First-principles data

Task: estimate the r2SCAN+D4 result for monoclinic P$_{15}$S$_{2}$ (space group Pc).
Answer: net magnetization 0.00 μ_B/atom

Q: What does DFT-r2SCAN give for tetragonal scandium nickel antimonide Sc$_{5}$Ni$_{2}$Sb (space group I4/mcm) (remark: the magnetic order is undecided)?
A: The largest atomic magnetic moment is 0.09 μB, the net magnetization is 0.03 T and the abs(P(E$_{F}$)) is 19 %.

Q: What does r2SCAN+rVV10 give for orthorhombic lithium bismuth magnesium oxide Li$_{3}$BiMg$_{2}$O$_{6}$ (space group Fddd)?
A: The conduction-band effective mass is 0.67 mₑ.

Q: What does DFT-PBEsol give for NaScSi2O6 (space group C2/c)?
A: The ΔE$_{f}$ is -2.97 eV atom⁻¹.